{"formula": "L12 Mn3Sb", "xc": "DFT-PBEsol", "ρ (I ∥ a) at 300 K [μΩ·cm]": 37, "c-axis resistivity at 300 K [μΩ·cm]": 27}